DFT results

a learned potential, on a structure that the potential relaxed and DFT didn't predicts that LiNiIn (space group P63/mmc) has a volume by a learned potential, on a structure that it relaxed and DFT didn't of 15.18 Å³ per atom, a formation energy by a learned potential, on a structure that it relaxed and DFT didn't of -0.213 eV per atom and an energy above rivals by a learned potential, on a structure that it relaxed and DFT didn't of 38 meV per atom.

a learned potential, on a structure that the potential relaxed and DFT didn't predicts that Gd4OsO4 (space group I4/m) has a volume by a learned potential, on a structure that it relaxed and DFT didn't of 17.61 Å³ per atom, a formation energy by a learned potential, on a structure that it relaxed and DFT didn't of -2.702 eV per atom and an energy above rivals by a learned potential, on a structure that it relaxed and DFT didn't of 170 meV per atom.

a learned potential, on a structure that the potential relaxed and DFT didn't gives Tb2NiAl4 (space group Amm2) a volume by a learned potential, on a structure that it relaxed and DFT didn't of 19.38 Å³ per atom, a formation energy by a learned potential, on a structure that it relaxed and DFT didn't of -0.438 eV per atom and an energy above rivals by a learned potential, on a structure that it relaxed and DFT didn't of 174 meV per atom.

a learned potential, on a structure that the potential relaxed and DFT didn't predicts that TlPdSb2O8 (space group P-1) has a volume by a learned potential, on a structure that it relaxed and DFT didn't of 11.76 Å³ per atom, a formation energy by a learned potential, on a structure that it relaxed and DFT didn't of -1.170 eV per atom and an energy above rivals by a learned potential, on a structure that it relaxed and DFT didn't of 34 meV per atom.

a learned potential, on a structure that the potential relaxed and DFT didn't gives BaFeBO4 (space group Pnma) a volume by a learned potential, on a structure that it relaxed and DFT didn't of 11.88 Å³ per atom, a formation energy by a learned potential, on a structure that it relaxed and DFT didn't of -2.488 eV per atom and an energy above rivals by a learned potential, on a structure that it relaxed and DFT didn't of 146 meV per atom.